Simulation summary

| compound | system | method | remark | result |
|---|---|---|---|---|
| Al(111) (clean surface) | ordered monolayer of the thiol C6HF5S (R-SH → RS* + ½ H2, R = pentafluorophenyl), 2.9 molecules/nm², 1 per cell | optB88-vdW on rev-vdW-DF2 geometries | not checked against measurements; a thicker slab binds a little more weakly | reaction energy per molecule (from the uncoated surface and the gas, negative if favourable) -1.71 eV |
| Pt(111) (clean surface) | ordered monolayer of the carboxylic acid C13H26O2 (R-COOH → RCOO* + ½ H2, R = dodecyl), 3.75 molecules/nm², 1 per cell | optB88-vdW on rev-vdW-DF2 geometries | not checked against measurements | reaction energy per molecule (from the uncoated surface and the gas, negative if favourable) -1.68 eV |
| rutile TiO2, clean (110) surface | ordered monolayer of the amine C12H27N (R-NH2 → RNH2*, R = dodecyl), 2.61 molecules/nm², 1 per cell | rev-vdW-DF2 | not checked against measurements; sensitive to the slab's thickness | reaction energy per molecule (from the uncoated surface and the gas, negative if favourable) -2.28 eV; reaction energy per area (from the uncoated surface and the gas, negative if favourable) -6.0 eV/nm² |
| bare MgO(100) | ordered monolayer of the amine C4H11N (R-NH2 → RNH2*, R = butyl), 4.55 molecules per nm², 2 per cell | BEEF-vdW on rev-vdW-DF2 geometries | not checked against measurements | reaction energy per molecule (from the uncoated surface and the gas, negative if favourable) -0.65 eV |
| Ni(111) (clean surface) | ordered monolayer of the thiol C12H23F3S (R-SH → RS* + ½ H2, R = 12,12,12-trifluorododecyl), 4.81 molecules/nm², 1 per cell | r²SCAN+rVV10 on rev-vdW-DF2 geometries | not checked against measurements | reaction energy per molecule (from the uncoated surface and the gas, negative if favourable) -2.81 eV; work function of the uncoated surface 5.00 eV |
| Ir(111) (clean surface) | ordered monolayer of the thiol C6H5F9S (R-SH → RS* + ½ H2, R = 1H,1H,2H,2H-perfluorohexyl), 2.62 molecules/nm², 1 per cell | optB88-vdW on rev-vdW-DF2 geometries | not checked against measurements; a thicker slab probably binds a little more strongly | reaction energy per molecule (from the uncoated surface and the gas, negative if favourable) -2.39 eV |
| Ta(110) (clean surface) | ordered monolayer of the alcohol C10H5F17O (R-OH → RO* + ½ H2, R = 1H,1H,2H,2H-perfluorodecyl), 3.26 molecules/nm², 1 per cell | optB88-vdW on rev-vdW-DF2 geometries | not checked against measurements | reaction energy per molecule (from the uncoated surface and the gas, negative if favourable) -3.45 eV |
| clean wz-ZnO(10-10) surface | ordered monolayer of the thiol C11H25NS (R-SH → RS* + H*, R = 11-aminoundecyl, H* on a surface anion), 4.47 molecules/nm², 3 per cell | r²SCAN+rVV10 on rev-vdW-DF2 geometries | not checked against measurements | reaction energy per molecule (from the uncoated surface and the gas, negative if favourable) -2.90 eV |
| β-Ga2O3, clean (010) surface | ordered monolayer of the phosphonic acid C4H11O3P (R-PO(OH)2 → RPO3H* + H*, R = butyl, H* on a surface anion), 4.37 molecules/nm², 3 per cell | BEEF-vdW on rev-vdW-DF2 geometries | not checked against measurements; the uncoated surface has a lower, rebuilt form; protons moved, so the layer isn't quite the equation's product | reaction energy per molecule (from the uncoated surface and the gas, negative if favourable) -2.93 eV |
| bare NiAl(110) | ordered monolayer of the thiol C10H5F17S (R-SH → RS* + ½ H2, R = 1H,1H,2H,2H-perfluorodecyl), 3.46 molecules per nm², 2 per cell | optB88-vdW on rev-vdW-DF2 geometries | not checked against measurements | reaction energy per molecule (from the uncoated surface and the gas, negative if favourable) -2.19 eV |
| clean GaN(10-10) surface | ordered monolayer of the thiol C4H10S (R-SH → RS* + H*, R = butyl, H* on a surface anion), 4.06 molecules/nm², 2 per cell | BEEF-vdW on rev-vdW-DF2 geometries | not checked against measurements | reaction energy per molecule (from the uncoated surface and the gas, negative if favourable) -2.67 eV |
| Si(111), with one OH on each top Si atom | ordered monolayer of the aminosilane C22H49NSi (O-H* + R-SiMe2(NMe2) → O-SiMe2R* + HNMe2, R = octadecyl), 2.61 molecules/nm², 1 per cell | rev-vdW-DF2 | not checked against measurements | reaction energy per molecule (from the uncoated surface and the gas, negative if favourable) -2.08 eV; reaction energy per area (from the uncoated surface and the gas, negative if favourable) -5.4 eV/nm² |
| clean TiN(100) surface | ordered monolayer of the phosphonic acid C12H24F3O3P (R-PO(OH)2 → RPO3H* + ½ H2, R = 12,12,12-trifluorododecyl), 4.48 molecules/nm², 2 per cell | rev-vdW-DF2 | not checked against measurements | reaction energy per molecule (from the uncoated surface and the gas, negative if favourable) -3.99 eV; reaction energy per area (from the uncoated surface and the gas, negative if favourable) -17.9 eV/nm²; work function of the uncoated surface 3.19 eV |
| clean AlN(10-10) surface | ordered monolayer of the thiol C11H22S (R-SH → RS* + H*, R = undec-10-enyl, H* on a surface anion), 4.32 molecules/nm², 2 per cell | BEEF-vdW on rev-vdW-DF2 geometries | not checked against measurements | reaction energy per molecule (from the uncoated surface and the gas, negative if favourable) -3.38 eV |
| bare monoclinic ZrO2(-111) substrate | ordered monolayer of the sulfonic acid C6H6O3S (R-SO3H → RSO3* + H*, R = phenyl, H* on a surface anion), 2.25 molecules/nm², 1 per cell | optB88-vdW on rev-vdW-DF2 geometries | not checked against measurements | reaction energy per molecule (from the uncoated surface and the gas, negative if favourable) -3.59 eV |